First-principles data

| Crystal | Symmetry | Case | Method | Remark | Result |
|---|---|---|---|---|---|
| monoclinic AgAuPbO$_{2}$ | No. 15 | - | DFT (PBEsol) | doubtful | relative permittivity ε$_{r}$ (electronic contribution, averaged over directions) 9.012; long-wavelength index of refraction (isotropic average) 3.002 |
| monoclinic GeSiO$_{3}$ | No. 13 | - | HSE06 hybrid DFT | - | calculated energy band gap 4.5 eV |
| tetragonal Ba$_{5}$Hf$_{4}$O$_{13}$ | No. 139 | +2% uniaxial strain parallel to [001] | r2SCAN meta-GGA | - | average transverse strain -0.383 % |
| trigonal Zr$_{3}$NbMg$_{2}$C$_{2}$ | No. 156 | - | DFT-LDA | doubtful: it includes the strain energy of another functional's geometry | formation energy -0.4 eV per atom |